Calculated properties

Formula  Symmetry  System  Theory  Remark  Result
rocksalt cadmium selenide  -  ε_[001] = +0.75%, uniaxial  WC  -  average DOS within approximately ±0.2 eV of the Fermi level 0.330 states/eV per atom; average Fermi velocity 4.059 10⁵ m/s
CoPt6In  No. 123  (001)-plane biaxial strain: -0.5%  PBEsol  not the ground state  average DOS within approximately ±0.2 eV of the Fermi level 1.145 states/eV per atom; electron spin polarization in an energy window around EF -24.48 %; maximum spin magnetic moment on a single atom 2.064 Bohr magnetons; magnetocrystalline anisotropy energy E_MCA (positive favors an easy axis) 0.047 meV per atom; MAE density (easy axis if positive) 0.500 MJ/m³; element-resolved orbital moment for the most magnetic element 0.019 Bohr magnetons
RuNiAg5Al  No. 25  -  r²SCAN  -  density 9.604 g/cm³; mean nearest-neighbor separation 2.702 Å; unit-cell edge length a 4.523 Å; unit-cell parameter b 5.482 Å; lattice parameter c 5.063 Å; average of the 12 shortest interatomic distances from the Ag site 2.822 Å
Hf5CN4  No. 166  -  LDA  -  average DOS within approximately ±0.2 eV of the Fermi level 0.294 states/eV per atom